Computed values

r²SCAN run on Ti4SiC2Sb [P-6m2] finished: Si-site V_zz = -8.41 ×10²¹ V/m², EFG asymmetry (Si) = 0.00, C-site V_zz = 0.15 ×10²¹ V/m², EFG asymmetry (C) = 0.00, Sb-site V_zz = -26.5 ×10²¹ V/m², EFG asymmetry (Sb) = 0.00